First-principles data

[r²SCAN] FeTa2Se4 in C2/m: average volume of iron atoms by Bader partitioning = 11.9 Å3, average volume of tantalum atoms by Bader partitioning = 14.3 Å3, average volume of selenium atoms by Bader partitioning = 24.2 Å3
[r²SCAN] NbFePt6 in P4/mmm: average volume of niobium atoms by Bader partitioning = 11.4 Å3, average volume of iron atoms by Bader partitioning = 10.0 Å3, average volume of platinum atoms by Bader partitioning = 16.7 Å3